Task: estimate the HSE06 result for a random solid solution of CuAl0.75Ga0.25Se2 in No. 122.
Answer: computed band gap including spin-orbit coupling 1.96 eV and computed band-gap bowing 0.35 eV